Au₃Sb₂ in P2₁/c, gallium incorporated on the gold sublattice (GaAu) (6-fold site), 1 in every 18 substituted by DFT-HSE06 -> substitution energy -0.45 eV
Cr₆AlP in Pm-3, neutral phosphorus vacancy (VP), supercell of 32 atoms by LAK -> density of states within about 0.4 eV of the Fermi level 0.654 states/eV per atom
Cd3In2GeO8 in P1, Sb substituting for Cd (site 1 of 3), 1 in 6 by DFT-HSE06 -> calculated widest gap near the Fermi level 1.533 eV, calculated gap between filled and empty levels 0.000 eV
Ni₂CuAl(110) surface in Pmmm, film thickness 10.3 Å by DFT-r2SCAN -> mean distance to the nearest neighbour 2.425 Å, distance between the film's outermost nuclei 8.426 Å, shortest distance between two atoms 2.382 Å
PbGe₂F₆(010) surface in C2/m, film thickness 10.4 Å by DFT (LDA) -> electron affinity 2.74 eV
Cd₂ZnS₃(100) surface in Pmn2₁, film thickness 8.0 Å by PET-OMat-S (machine-learned potential) -> surface energy 0.33 J/m2
CuFeCoSnGe in Pmma by DFT-r2SCAN (remark: doubtful) -> volume 14.3 Å³/atom
YbAu2Si2 in I4/mmm, (100) surface, 10.6 Å film by PBEsol+D3(BJ) -> work function 4.45 eV
barite-type TlO₄Cl(100) surface, film thickness 9.3 Å by DFT-PBEsol -> surface energy 0.12 J/m2
Hf4Co7Ge3Si3 in R3m, neutral Co vacancy (6-fold site), 34-atom cell, from the pure elements by DFT-PBEsol -> formation energy 2.93 eV
LaO in I-43m, (001) surface, 11.1 Å film by DFT-r2SCAN -> mean distance to the nearest neighbour 2.307 Å, distance between the film's outermost nuclei 8.678 Å, shortest distance between two atoms 2.278 Å
La₂FeAlO₆ in R-3, neutral hydrogen interstitial defect (Hᵢ), supercell of 40 atoms by DFT-PBEsol (remark: not the ground state) -> calculated widest gap near the Fermi level 0.444 eV, calculated gap between filled and empty levels 0.000 eV
TiVW in P4/nmm, (100) surface, 10.8 Å film by DFT-PBEsol -> work function 3.90 eV
Sr₂MgZn₄Si₃ in P-4m2, neutral strontium vacancy (VSr), 30-atom supercell, referenced to the pure elements by DFT (LDA) (remark: doubtful: it includes the strain energy of another functional's geometry) -> formation energy 3.84 eV
C₃NH₅Br in P-1, 2D slab, 1 monolayer by r2SCAN+D3(BJ) (remark: doubtful) -> hole mass (harmonic mean over directions) 3.649 m_e
Mg₅Rh₄Pt(110) surface in P4/mmm, film thickness 6.6 Å by DFT-HSE06 -> calculated band gap 0.00 eV